First-principles data

| Compound | Space group | Method | Result |
|---|---|---|---|
| SnAs2Te4 | R-3m | r²SCAN+rVV10 | field gradient Vzz (Sn) 0.008 ×10²¹ V/m²; field gradient's asymmetry (Sn) 0.00; field gradient Vzz (As) -1.00 ×10²¹ V/m²; field gradient's asymmetry (As) 0.00; quadrupole coupling size (As) 7.54 MHz; highest NQR line (As) 3.77 MHz |
| C9H6CrO3 | P21/m | r2SCAN | r2SCAN gap without the coupling 3.34 eV |
| Sc5Cu | #12 | r2SCAN | mean Bader charge (Cu) -2.30 e |
| Cs3Cu2O4 | Cmcm | r²SCAN shifted to the HSE06 gap | refractive index at 589 nm (along a) 2.05; refractive index at 589 nm (along b) 1.85; refractive index at 589 nm (along c) 2.60 |
| SrPtSn | C2/m | r2SCAN | states at the Fermi level per eV per atom of its element (Sr 4d) 0.34; states at the Fermi level per eV per atom of its element (Pt 5d) 0.22; states at the Fermi level per eV per atom of its element (Sn 5s) 0.052; states at the Fermi level per eV per atom of its element (Sn 5p) 0.42 |
| C10H8N2S2 | #20 | r²SCAN+rVV10 shifted to the HSE06 gap | refractive index at long wavelengths 1.90; electronic permittivity 3.59; refractive index at 589 nm 1.95; birefringence at long wavelengths 0.147; birefringence at 589 nm 0.154; Abbe number 21 |
| Ca2Pt4CuSb3 | #115 | r2SCAN | resistivity times mean free path along worst axis 28.5 ×10⁻¹⁶ Ω m² |
| LiCePa2Se4 | #10 | r2SCAN | energy of formation -1.62 eV per atom |
| Na3Pu2HfSe6 | #12 | r²SCAN+rVV10 | plasma frequency 0.73 eV; rms Fermi velocity 1.02 ×10⁵ m/s; resistivity times mean free path 108 ×10⁻¹⁶ Ω m²; lowest plasma frequency 0.36 eV; highest plasma frequency 1.00 eV; resistivity times mean free path along best axis 56.0 ×10⁻¹⁶ Ω m² |
| Cs2Ce2PuSe6 | C2/m | r²SCAN+rVV10 | mean Bader basin volume (Cs) 39.3 Å³; mean Bader basin volume (Ce) 20.7 Å³; mean Bader basin volume (Pu) 21.3 Å³; mean Bader basin volume (Se) 39.4 Å³ |
| LaPuO5 | #15 | r²SCAN+U | energy of formation -2.88 eV per atom |
| KLiPuSe3 | Cmcm | r²SCAN+rVV10 | electrons per atom (filled shells, K 3p) 6.0; band centre from the valence band top (filled shells, K 3p) -13.26 eV; electrons per atom (filled shells, Pu 6d) 2.5; electrons per atom (filled shells, Pu 5f) 5.1; band centre from the valence band top (filled shells, Pu 5f) -1.37 eV; electrons per atom (filled shells, Se 4p) 4.7 |
| LaNi2Bi2 | P4/nmm | r2SCAN | electrons per atom (filled shells, La 5d) 2.2; band centre from the Fermi level (filled shells, La 5d) -2.42 eV; electrons per atom (filled shells, La 4f) 0.2; band centre from the Fermi level (filled shells, La 4f) -1.53 eV; electrons per atom (filled shells, Ni 3d) 9.0; band centre from the Fermi level (filled shells, Ni 3d) -1.66 eV |
| Li2TlAg3Br6 | C2/m | r²SCAN+rVV10 shifted to the HSE06 gap | onset of direct absorption at 1 per μm 3.97 eV; calculated onset above band gap 0.77 eV; onset of direct absorption at 10 per μm 4.05 eV; direct absorption at 589 nm 0.00 per μm; efficiency of an ideal solar cell 0.5 μm thick by direct absorption 0.0 % |
| Zn3FeCr8S16 | #160 | r²SCAN shifted to the HSE06 gap | refractive index at 589 nm (across c) 3.31; refractive index at 589 nm (along c) 3.18 |
| Sc6Zn2CN | #225 | r2SCAN | shear modulus 63.9 GPa; Young's modulus 160 GPa; Poisson ratio 0.25; density 4.04 g/cm³; hydrostatic bulk modulus 106 GPa; universal anisotropy index 0.35 |